[PBEsol, on the structure from r2SCAN+rVV10, of the electrons alone] tetragonal thallium indium ditelluride (I4/mcm, No. 140): index of refraction (GGA-PBEsol) = 3.701, birefringence Δn calculated with PBEsol = 0.173
[PBEsol, on the structure from r2SCAN+rVV10, of the electrons alone, at long wavelengths] cubic PdSiSe (P2_13, No. 198): index of refraction (GGA-PBEsol) = 5.384, birefringence Δn calculated with PBEsol = 0.000
[PBEsol, on the structure from r2SCAN+rVV10, of the electrons alone] InSn2I5 (I4/mcm): index of refraction (GGA-PBEsol) = 2.983, birefringence Δn calculated with PBEsol = 0.275
[PBEsol, on the structure from r2SCAN, of the electrons alone, at long wavelengths] K2Pb2Se3 (R3): index of refraction (GGA-PBEsol) = 2.746, birefringence Δn calculated with PBEsol = 0.082
[PBEsol, on the structure from r2SCAN+rVV10, of the electrons alone] monoclinic Cd2Cl3 (C2/m, No. 12): index of refraction (GGA-PBEsol) = 1.996, birefringence Δn calculated with PBEsol = 0.203